Compound	System	Method	Remark	Vertical charge transition level (charge +1 to 0) above the valence-band maximum of 4H-SiC [eV]	E(q = 0, geometry of q = +1) − E(q = 0, relaxed geometry) [eV]	Vertical charge transition level (charge 0 to +1) above the valence-band maximum of 4H-SiC [eV]	E(q = +1, geometry of q = 0) − E(q = +1, relaxed geometry) [eV]	Configuration coordinate displacement ΔQ for the +1/0 transition [amu^½ Å]
substitutional Si on the C site near the SiO2/4H-SiC(11-20) interface	distance to interface 2: 6.8 Å, within 4H-SiC, site coordination: 4 Si	HSE06	one site in one model; this method missed its lab check	0.65	0.38	-0.03	0.30	0.9